When monoclinic Li$_{2}$B$_{2}$O$_{8}$H$_{4}$ [P2$_{1}$/c] is calculated with r²SCAN+rVV10, the rms displacement along one axis at 0 K (Li) is 0.086 Å, the rms displacement along one axis at 0 K (H) is 0.132 Å, the rms displacement along one axis at 0 K (B) is 0.055 Å and the rms displacement along one axis at 0 K (O) is 0.059 Å. When alpha-B [R-3m] is calculated with r²SCAN, the rms displacement along one axis at 0 K (B) is 0.050 Å. When triclinic SrNi$_{2}$P$_{2}$O$_{8}$ [P-1] is calculated with r²SCAN+U, the rms displacement along one axis at 0 K (Sr) is 0.041 Å, the rms displacement along one axis at 0 K (Ni) is 0.042 Å, the rms displacement along one axis at 0 K (P) is 0.039 Å and the rms displacement along one axis at 0 K (O) is 0.056 Å. When trigonal BiBaSbO$_{6}$ [P-31c] is calculated with r²SCAN, the rms displacement along one axis at 0 K (Ba) is 0.040 Å, the rms displacement along one axis at 0 K (Bi) is 0.029 Å, the rms displacement along one axis at 0 K (Sb) is 0.032 Å and the rms displacement along one axis at 0 K (O) is 0.059 Å. When orthorhombic SnPdS [Pca2$_{1}$] is calculated with r²SCAN, the rms displacement along one axis at 0 K (Pd) is 0.035 Å, the rms displacement along one axis at 0 K (Sn) is 0.036 Å and the rms displacement along one axis at 0 K (S) is 0.048 Å. We ran r²SCAN on monoclinic Ga$_{2}$Sr$_{3}$N$_{4}$ [C2/c] and found that its rms displacement along one axis at 0 K (Sr) is 0.041 Å, its rms displacement along one axis at 0 K (Ga) is 0.037 Å and its rms displacement along one axis at 0 K (N) is 0.057 Å. We ran r²SCAN on beta-ZnP$_{2}$ and found that its rms displacement along one axis at 0 K (Zn) is 0.045 Å and its rms displacement along one axis at 0 K (P) is 0.047 Å. We ran r²SCAN on α-Bi$_{2}$O$_{3}$ [P2$_{1}$/c] and found that its rms displacement along one axis at 0 K (Bi) is 0.033 Å and its rms displacement along one axis at 0 K (O) is 0.063 Å. When rutile-type RuO$_{2}$ is calculated with r²SCAN, the rms displacement along one axis at 0 K (Ru) is 0.029 Å and the rms displacement along one axis at 0 K (O) is 0.050 Å. We ran r²SCAN+U on AlVMoO6 [P42nm] and found that its rms displacement along one axis at 0 K (Al) is 0.044 Å, its rms displacement along one axis at 0 K (V) is 0.040 Å, its rms displacement along one axis at 0 K (Mo) is 0.033 Å and its rms displacement along one axis at 0 K (O) is 0.052 Å. When monoclinic CoSi$_{3}$P$_{3}$ [P2$_{1}$] is calculated with r²SCAN, the rms displacement along one axis at 0 K (Co) is 0.035 Å, the rms displacement along one axis at 0 K (Si) is 0.046 Å and the rms displacement along one axis at 0 K (P) is 0.044 Å. When triclinic Ni$_{5}$Se$_{4}$O$_{12}$Br$_{2}$ [P-1] is calculated with r²SCAN+U, the rms displacement along one axis at 0 K (Ni) is 0.043 Å, the rms displacement along one axis at 0 K (Se) is 0.037 Å, the rms displacement along one axis at 0 K (Br) is 0.051 Å and the rms displacement along one axis at 0 K (O) is 0.058 Å. When ZnCo2F6 [P-31m] is calculated with r²SCAN+U, the rms displacement along one axis at 0 K (Zn) is 0.041 Å, the rms displacement along one axis at 0 K (Co) is 0.042 Å and the rms displacement along one axis at 0 K (F) is 0.061 Å. We ran r²SCAN on tetragonal PtSe [P4$_{2}$/mmc] and found that its rms displacement along one axis at 0 K (Pt) is 0.031 Å and its rms displacement along one axis at 0 K (Se) is 0.035 Å. We ran r²SCAN+rVV10 on Sr2ZnSbP [P21/m] and found that its rms displacement along one axis at 0 K (Sr) is 0.046 Å, its rms displacement along one axis at 0 K (Zn) is 0.049 Å, its rms displacement along one axis at 0 K (Sb) is 0.042 Å and its rms displacement along one axis at 0 K (P) is 0.053 Å. We ran r²SCAN on orthorhombic RhScMgO$_{4}$ [Imma] and found that its rms displacement along one axis at 0 K (Mg) is 0.050 Å, its rms displacement along one axis at 0 K (Sc) is 0.042 Å, its rms displacement along one axis at 0 K (Rh) is 0.030 Å and its rms displacement along one axis at 0 K (O) is 0.052 Å. We ran r²SCAN on apatite-type La$_{3}$Ba$_{2}$Si$_{3}$O$_{12}$F and found that its rms displacement along one axis at 0 K (Ba) is 0.037 Å, its rms displacement along one axis at 0 K (La) is 0.033 Å, its rms displacement along one axis at 0 K (Si) is 0.041 Å, its rms displacement along one axis at 0 K (O) is 0.060 Å and its rms displacement along one axis at 0 K (F) is 0.072 Å. We ran r²SCAN+rVV10 on rhombohedral ScCl$_{3}$ [R-3] and found that its rms displacement along one axis at 0 K (Sc) is 0.052 Å and its rms displacement along one axis at 0 K (Cl) is 0.062 Å. We ran r²SCAN+rVV10 on cotunnite-type PbBr$_{2}$ and found that its rms displacement along one axis at 0 K (Pb) is 0.045 Å and its rms displacement along one axis at 0 K (Br) is 0.051 Å. When triclinic Ba$_{2}$ZnScB$_{3}$O$_{9}$ [P-1] is calculated with r²SCAN, the rms displacement along one axis at 0 K (Ba) is 0.037 Å, the rms displacement along one axis at 0 K (Zn) is 0.045 Å, the rms displacement along one axis at 0 K (Sc) is 0.041 Å, the rms displacement along one axis at 0 K (B) is 0.053 Å and the rms displacement along one axis at 0 K (O) is 0.060 Å. When tetragonal Zn$_{2}$TeSe [I-42d] is calculated with r²SCAN+rVV10, the rms displacement along one axis at 0 K (Zn) is 0.049 Å, the rms displacement along one axis at 0 K (Te) is 0.038 Å and the rms displacement along one axis at 0 K (Se) is 0.042 Å. When Ti2FePtSb2 [I-42d] is calculated with r²SCAN, the rms displacement along one axis at 0 K (Ti) is 0.041 Å, the rms displacement along one axis at 0 K (Fe) is 0.038 Å, the rms displacement along one axis at 0 K (Pt) is 0.028 Å and the rms displacement along one axis at 0 K (Sb) is 0.032 Å. We ran r²SCAN+U on cryolite-type FeNa$_{3}$F$_{6}$ and found that its rms displacement along one axis at 0 K (Na) is 0.068 Å, its rms displacement along one axis at 0 K (Fe) is 0.042 Å and its rms displacement along one axis at 0 K (F) is 0.069 Å. When cubic In$_{2}$Zn$_{5}$Ba$_{3}$O$_{11}$ [F-43m] is calculated with r²SCAN, the rms displacement along one axis at 0 K (Ba) is 0.039 Å, the rms displacement along one axis at 0 K (Zn) is 0.042 Å, the rms displacement along one axis at 0 K (In) is 0.033 Å and the rms displacement along one axis at 0 K (O) is 0.058 Å.